Simulation summary

1. AlCo2RuC (space group P4/mmm), neutral Co-on-Ru antisite (Co_Ru), calculated in a cell of 30 atoms: PBEsol mean outward shift of the defect site's first shell of neighbours -0.103 Å, largest shift of a host atom 0.103 Å
2. Al2Ga3As4Sb (space group Cm), neutral missing Al atom (v_Al) (site 1 of 2), calculated in a cell of 30 atoms: r2SCAN mean outward shift of the defect site's first shell of neighbours -0.207 Å, largest shift of a host atom 0.451 Å
3. YLiB4H16 (space group P-42m), neutral missing H atom (v_H) (site 2 of 3), calculated in a cell of 44 atoms: r2SCAN+D3(BJ) mean outward shift of the defect site's first shell of neighbours 0.278 Å, largest shift of a host atom 0.294 Å
4. ScNbCo4 (space group F-43m), neutral Nb-on-Sc antisite, 24-atom cell: r2SCAN (remark: doubtful: the cells may be in different spin or electronic states, so their differences needn't come from the stated change) mean outward shift of the defect site's first shell of neighbours -0.016 Å, largest shift of a host atom 0.084 Å
5. Pt2Sn2HfS10 (space group P3m1), neutral missing S atom (v_S) (site 10 of 10), calculated in a cell of 45 atoms: r2SCAN+rVV10 mean outward shift of the defect site's first shell of neighbours 0.298 Å, largest shift of a host atom 0.320 Å
6. Pd2RhY3Mg3 (space group P31m), neutral missing Pd atom (v_Pd), calculated in a cell of 27 atoms: r2SCAN mean outward shift of the defect site's first shell of neighbours 0.043 Å, largest shift of a host atom 0.070 Å
7. HgCa2Br6 (space group C2/m), neutral missing Br atom (v_Br) (next to 2 Ca and 1 Hg), calculated in a cell of 27 atoms: r2SCAN+D3(BJ) mean outward shift of the defect site's first shell of neighbours 0.036 Å, largest shift of a host atom 0.390 Å
8. CrScMgS4 (space group Imma), neutral Cr-on-Mg antisite (Cr_Mg), calculated in a cell of 28 atoms: r2SCAN mean outward shift of the defect site's first shell of neighbours -0.057 Å, largest shift of a host atom 0.089 Å
9. Ni6Pt2LaCaB2 (space group P6/mmm), neutral Ca-on-Pt antisite (Ca_Pt), calculated in a cell of 36 atoms: r2SCAN mean outward shift of the defect site's first shell of neighbours 0.091 Å, largest shift of a host atom 0.223 Å
10. In3Ga2PAs4 (space group Cm), neutral Ga-on-As antisite (site 4 of 4), 30-atom cell: r2SCAN mean outward shift of the defect site's first shell of neighbours -0.032 Å, largest shift of a host atom 0.076 Å
11. In5Sn2Bi4 (space group P2/m), neutral Bi-on-Sn antisite, 33-atom cell: PBEsol mean outward shift of the defect site's first shell of neighbours 0.079 Å, largest shift of a host atom 0.273 Å
12. InCuCoSc (space group F-43m), neutral missing Cu atom (v_Cu), calculated in a cell of 32 atoms: r2SCAN mean outward shift of the defect site's first shell of neighbours -0.066 Å, largest shift of a host atom 0.116 Å
13. YMnCo$_4$ (space group F$\bar{4}$3m), neutral Mn-on-Y antisite defect, 24-atom host supercell: r2SCAN mean outward shift of the defect site's first shell of neighbours -0.090 Å, largest shift of a host atom 0.122 Å
14. La2AlSi (space group Amm2), neutral La vacancy (next to 3 Al and 4 Si), 48-atom cell: r2SCAN mean outward shift of the defect site's first shell of neighbours 0.074 Å, largest shift of a host atom 0.157 Å
15. PdSbF6 (space group Fm-3m), neutral missing Sb atom (v_Sb), calculated in a cell of 32 atoms: r2SCAN mean outward shift of the defect site's first shell of neighbours 0.447 Å, largest shift of a host atom 0.447 Å
16. La3PSe2 (space group Immm), neutral P-on-Se antisite, 30-atom cell: r2SCAN mean outward shift of the defect site's first shell of neighbours -0.089 Å, largest shift of a host atom 0.098 Å
17. CuNi5Ge2 (space group Pbam), neutral Ni-on-Cu antisite (Ni_Cu), calculated in a cell of 32 atoms: r2SCAN mean outward shift of the defect site's first shell of neighbours -0.014 Å, largest shift of a host atom 0.065 Å
18. MnUBa2O6 (space group Fm-3m), neutral Mn-on-U antisite (Mn_U), calculated in a cell of 40 atoms: PBEsol mean outward shift of the defect site's first shell of neighbours -0.013 Å, largest shift of a host atom 0.197 Å
19. Al4ZnNi2Hf (space group I4/mmm), neutral missing Hf atom (v_Hf), calculated in a cell of 32 atoms: r2SCAN mean outward shift of the defect site's first shell of neighbours -0.048 Å, largest shift of a host atom 0.122 Å
20. BaScP2O8 (space group P-3m1), neutral P vacancy, 36-atom cell: r2SCAN mean outward shift of the defect site's first shell of neighbours -0.271 Å, largest shift of a host atom 0.644 Å
21. In2ScN3 (space group Immm), neutral missing In atom (v_In), calculated in a cell of 30 atoms: r2SCAN mean outward shift of the defect site's first shell of neighbours 0.140 Å, largest shift of a host atom 0.150 Å
22. MoZrSi4C6 (space group Pmm2), neutral missing Si atom (v_Si) (site 2 of 4), calculated in a cell of 48 atoms: r2SCAN mean outward shift of the defect site's first shell of neighbours 0.225 Å, largest shift of a host atom 0.252 Å
23. Mg3Y3PtPd2 (space group P31m), neutral Y vacancy, 54-atom cell: r2SCAN mean outward shift of the defect site's first shell of neighbours -0.027 Å, largest shift of a host atom 0.223 Å
24. RuY2LaCa (space group P4/mmm), neutral missing Ca atom (v_Ca), calculated in a cell of 30 atoms: r2SCAN mean outward shift of the defect site's first shell of neighbours -0.019 Å, largest shift of a host atom 0.213 Å